DFT results

the reaction CNH2* → CNH* + H* on Si-terminated HfSi(210) (axes b < c < a) was studied in harmonic transition-state theory on rev-vdW-DF2 (remark: this method missed its lab check on barriers), where its log10(k_1/s⁻¹), forward step, T = 200 °C equals 3.3, its log10(k_1/s⁻¹), forward step, T = 300 °C equals 5.1, its log10(k_1/s⁻¹), forward step, T = 400 °C equals 6.4 and its log10 k_b (s⁻¹ per site, unit coverages) at 300 °C equals 5.1.